Simulation summary

formula, system, functional, remark, "adsorbate formation energy averaged over the layer, 0.7 nm⁻², with chemical potentials set by CH₄(g) and H₂(g) [eV]", "adsorbate formation energy averaged over the layer, 1.4 nm⁻², with chemical potentials set by CH₄(g) and H₂(g) [eV]", "adsorbate formation energy averaged over the layer, 2.1 nm⁻², with chemical potentials set by CH₄(g) and H₂(g) [eV]", "adsorbate formation energy averaged over the layer, 2.9 nm⁻², with chemical potentials set by CH₄(g) and H₂(g) [eV]", "adsorbate formation energy averaged over the layer, 3.6 nm⁻², with chemical potentials set by CH₄(g) and H₂(g) [eV]", "adsorbate formation energy averaged over the layer, 4.3 nm⁻², with chemical potentials set by CH₄(g) and H₂(g) [eV]"
an adlayer of Cp on Al-terminated Al3Ti(110), 1.4 nm² cell, RPBE//rev-vdW-DF2, not checked against measurements, 6.44, 6.47, 6.54, 6.74, 6.89, 7.06